Computed values

- reaction Cu(acac)2* → Cu(CH3C(O)CHC(CH2)O)(acac)* + H* on Al-terminated θ-CuAl2(001) precovered with 5.5 C2H5 per nm², 1.83 nm² cell, acac: acetylacetonate: rev-vdW-DF2 (remark: the surface itself rearranges; the layer rearranges into a higher form than its reference, and a lower one may exist) C-H distance in the transition state (breaking bond) 1.68 Å, magnitude of the transition state's imaginary frequency (rigid slab) 980 cm-1, net Bader charge on the adsorbate in the transition state -2.96 e, zero-point correction to the forward barrier -0.17 eV
- the reaction CH2C(O)CCO* + O* → CHC(O)CCO* + OH* on Ir(211): rev-vdW-DF2 C-H distance in the transition state (breaking bond) 1.51 Å, H-O distance in the transition state (forming bond) 1.19 Å, magnitude of the transition state's imaginary frequency (rigid slab) 1441 cm-1, net Bader charge on the adsorbate in the transition state -1.53 e, zero-point correction to the forward barrier -0.15 eV
- *CH3C(CH)CHC(CH)CH3 → *CH3C(C)CHC(CH)CH3 + *H over Ru(10-15): rev-vdW-DF2 C-H distance in the transition state (breaking bond) 1.44 Å, magnitude of the transition state's imaginary frequency (rigid slab) 545 cm-1, net Bader charge on the adsorbate in the transition state -0.95 e, zero-point correction to the forward barrier -0.16 eV
- *CH3CH → *CH3C + *H over Rh(111): rev-vdW-DF2 C-H distance in the transition state (breaking bond) 1.41 Å, magnitude of the transition state's imaginary frequency (rigid slab) 351 cm-1, net Bader charge on the adsorbate in the transition state -0.17 e, zero-point correction to the forward barrier -0.06 eV
- *CH2CH2OH → *CHCH2OH + *H over Co(0001): rev-vdW-DF2 C-H distance in the transition state (breaking bond) 1.62 Å, magnitude of the transition state's imaginary frequency (rigid slab) 861 cm-1, net Bader charge on the adsorbate in the transition state -0.45 e, zero-point correction to the forward barrier -0.15 eV
- the reaction CH2N* → HCN* + H* on Si-terminated hexagonal MoSi2(10-11): rev-vdW-DF2 C-H distance in the transition state (breaking bond) 1.48 Å, magnitude of the transition state's imaginary frequency (rigid slab) 776 cm-1, net Bader charge on the adsorbate in the transition state -2.12 e, zero-point correction to the forward barrier -0.15 eV
- cyclo[CH2CH2CH2CH2CH2]* → cyclo[CH2CH2CH2CH2CH]* + H* on Al/Co-terminated CoAl(110): rev-vdW-DF2 C-H distance in the transition state (breaking bond) 1.62 Å, magnitude of the transition state's imaginary frequency (rigid slab) 902 cm-1, net Bader charge on the adsorbate in the transition state -0.29 e, zero-point correction to the forward barrier -0.13 eV
- the reaction cyclo[CCCH2CHCHCCHCH]* → cyclo[CCCH2CHCCCHCH]* + H* on Al/Ir-terminated IrAl(110): rev-vdW-DF2 C-H distance in the transition state (breaking bond) 1.59 Å, magnitude of the transition state's imaginary frequency (rigid slab) 908 cm-1, net Bader charge on the adsorbate in the transition state -1.11 e, zero-point correction to the forward barrier -0.14 eV
- CH3(ads) → CH2(ads) + H(ads) on Si-terminated NiSi2(111): rev-vdW-DF2 C-H distance in the transition state (breaking bond) 1.75 Å, magnitude of the transition state's imaginary frequency (rigid slab) 685 cm-1, net Bader charge on the adsorbate in the transition state -1.05 e, zero-point correction to the forward barrier -0.16 eV
- *CH3CH(CH3)NC → *CH3CH(CH2)NC + *H over Ni(111): rev-vdW-DF2 C-H distance in the transition state (breaking bond) 1.62 Å, magnitude of the transition state's imaginary frequency (rigid slab) 839 cm-1, net Bader charge on the adsorbate in the transition state -0.45 e, zero-point correction to the forward barrier -0.20 eV
- surface reaction CHNH* → CNH* + H* on the Ni-terminated δ-Ni2Si(100) surface (axes b < a < c): rev-vdW-DF2 C-H distance in the transition state (breaking bond) 1.56 Å, magnitude of the transition state's imaginary frequency (rigid slab) 576 cm-1, net Bader charge on the adsorbate in the transition state -0.26 e, zero-point correction to the forward barrier -0.19 eV
- the reaction CHCHCHCHCH* + O* → CHCHCHCHC* + OH* on W(110): rev-vdW-DF2 C-H distance in the transition state (breaking bond) 1.57 Å, H-O distance in the transition state (forming bond) 1.21 Å, magnitude of the transition state's imaginary frequency (rigid slab) 1323 cm-1, net Bader charge on the adsorbate in the transition state -2.83 e, zero-point correction to the forward barrier -0.10 eV
- the reaction CH2CHCH2* → CH2CHCH* + H* on Si-terminated PtSi(011) (axes b < a < c): rev-vdW-DF2 C-H distance in the transition state (breaking bond) 1.41 Å, magnitude of the transition state's imaginary frequency (rigid slab) 704 cm-1, net Bader charge on the adsorbate in the transition state -0.98 e, zero-point correction to the forward barrier -0.17 eV
- the reaction CH2CH* + O* → C2H2* + OH* on Mo(110): rev-vdW-DF2 (remark: a lower path, on which other bonds change too, may exist) C-H distance in the transition state (breaking bond) 1.61 Å, H-O distance in the transition state (forming bond) 1.39 Å, magnitude of the transition state's imaginary frequency (rigid slab) 1485 cm-1, net Bader charge on the adsorbate in the transition state -1.95 e, zero-point correction to the forward barrier -0.12 eV
- surface reaction CH3CHCHC(ads) → CH2CHCHC(ads) + H(ads) on C49-TiSi2(021) with Si termination (lattice parameters a < c < b): rev-vdW-DF2 C-H distance in the transition state (breaking bond) 1.51 Å, magnitude of the transition state's imaginary frequency (rigid slab) 1153 cm-1, net Bader charge on the adsorbate in the transition state -2.10 e, zero-point correction to the forward barrier -0.18 eV
- C2H6(ads) → C2H5(ads) + H(ads) on Si-terminated NbSi2(10-12): rev-vdW-DF2 C-H distance in the transition state (breaking bond) 1.70 Å, magnitude of the transition state's imaginary frequency (rigid slab) 616 cm-1, net Bader charge on the adsorbate in the transition state -0.58 e, zero-point correction to the forward barrier -0.15 eV
- surface dissociation step CH3* + * → CH2* + H* on Hf/N-terminated HfN(100): rev-vdW-DF2 (remark: the program warned about an electronic state) C-H distance in the transition state (breaking bond) 1.92 Å, magnitude of the transition state's imaginary frequency (rigid slab) 729 cm-1, net Bader charge on the adsorbate in the transition state -1.07 e, zero-point correction to the forward barrier -0.14 eV
- HCHO(ads) → HCO(ads) + H(ads) on Si-terminated IrSi(011) (axes b < a < c): rev-vdW-DF2 C-H distance in the transition state (breaking bond) 1.72 Å, magnitude of the transition state's imaginary frequency (rigid slab) 490 cm-1, net Bader charge on the adsorbate in the transition state -0.77 e, zero-point correction to the forward barrier -0.14 eV
- CH3CH(ads) → CH2CH(ads) + H(ads) on Si-terminated Mo5Si3(110): rev-vdW-DF2 C-H distance in the transition state (breaking bond) 1.53 Å, magnitude of the transition state's imaginary frequency (rigid slab) 991 cm-1, net Bader charge on the adsorbate in the transition state -1.51 e, zero-point correction to the forward barrier -0.16 eV
- C2H4* + O* → CH2CH* + OH* on Cu(111): rev-vdW-DF2 C-H distance in the transition state (breaking bond) 1.46 Å, H-O distance in the transition state (forming bond) 1.23 Å, magnitude of the transition state's imaginary frequency (rigid slab) 1467 cm-1, net Bader charge on the adsorbate in the transition state -1.00 e, zero-point correction to the forward barrier -0.16 eV
- the reaction CH3C(CH)NCHCHNC(CH2)CH3* → CH3C(CH)NCHCHNC(CH)CH3* + H* on Al/Ni-terminated NiAl(110): rev-vdW-DF2 C-H distance in the transition state (breaking bond) 1.70 Å, magnitude of the transition state's imaginary frequency (rigid slab) 806 cm-1, net Bader charge on the adsorbate in the transition state -2.32 e, zero-point correction to the forward barrier -0.10 eV